clean Co(0001), ordered monolayer of the alcohol C12H26O (R-OH → RO* + ½ H2, R = dodecyl), Γ = 3.81 molecules nm⁻², 1/cell by rev-vdW-DF2 (remark: this kind of calculation missed its lab check; such tilts were far too large) -> chain tilt θ_t away from the perpendicular to the surface 46 degrees
pristine (100) face of TiN, ordered monolayer of the carboxylic acid C19H38O2 (R-COOH → RCOO* + ½ H2, R = octadecyl), Γ = 3.74 molecules nm⁻², 1/cell by rev-vdW-DF2 (remark: this kind of calculation missed its lab check; such tilts were far too large) -> chain tilt θ_t away from the perpendicular to the surface 48 degrees
clean Rh(111), ordered monolayer of the phosphonic acid C11H23O3P (R-PO(OH)2 → RPO3H* + ½ H2, R = undec-10-enyl), Γ = 3.22 molecules nm⁻², 1/cell by rev-vdW-DF2 (remark: this kind of calculation missed its lab check; such tilts were far too large) -> chain tilt θ_t away from the perpendicular to the surface 54 degrees
bare Ni(111), ordered monolayer of the sulfonic acid C8H18O3S (R-SO3H → RSO3* + ½ H2, R = octyl), 3.21 molecules per nm², 1 per cell by rev-vdW-DF2 (remark: this kind of calculation missed its lab check; such tilts were far too large) -> chain tilt θ_t away from the perpendicular to the surface 56 degrees
diamond(111) with complete H termination of the top C atoms, one H each, ordered monolayer of the alkene C12H7F17 (C-H* + R-CH=CH2 → C-CH2CH2R*, R = 1H,1H,2H,2H-perfluorodecyl), Γ = 3.04 molecules nm⁻², 1/cell by rev-vdW-DF2 (remark: this kind of calculation missed its lab check; such tilts were far too large) -> chain tilt θ_t away from the perpendicular to the surface 45 degrees
clean Nb(110), ordered monolayer of the thiol C4H10S (R-SH → RS* + ½ H2, R = butyl), Γ = 4.34 molecules nm⁻², 1/cell by rev-vdW-DF2 (remark: this kind of calculation missed its lab check; such tilts were far too large) -> chain tilt θ_t away from the perpendicular to the surface 43 degrees
hexagonal La₂O₃, clean (0001) surface, ordered monolayer of the phosphonic acid C10H6F17O3P (R-PO(OH)2 → RPO3H* + H*, R = 1H,1H,2H,2H-perfluorodecyl, H* on a surface anion), Γ = 2.49 molecules nm⁻², 1/cell by rev-vdW-DF2 (remark: this kind of calculation missed its lab check; such tilts were far too large; protons moved, so the layer isn't quite the equation's product; includes a rearrangement of the surface) -> chain tilt θ_t away from the perpendicular to the surface 52 degrees